| Compound | Symmetry | Theory | Wulff-averaged surface energy from slabs optimized solely with a machine-learned force field [J/m²] | Percentage of total facet area on the dominant form of the equilibrium habit, from slabs relaxed by a machine-learned force field (MLFF) alone [%] | Flatness of the equilibrium crystal shape from slabs relaxed only with a machine-learned interatomic potential | Wulff shape elongation (slabs relaxed with an MLIP only) | Wulff shape sphericity from slabs relaxed only with a machine-learned potential |
|---|---|---|---|---|---|---|---|
| O2-LiCoO2 | P63mc | PET-OMat, on slabs that it relaxed and DFT didn't | 1.10 | 56 | 1 | 1.11 | 0.93 |